DFT results

| compound | case | method | one-dimensional root-mean-square displacement of germanium at 0 K (HSE06) [Å] | one-dimensional root-mean-square displacement of germanium at 298 K (HSE06) [Å] |
|---|---|---|---|---|
| pyrite-type germania | element: Ge | harmonic phonons in HSE06 (as a correction to r2SCAN's) | 0.032 | 0.05 |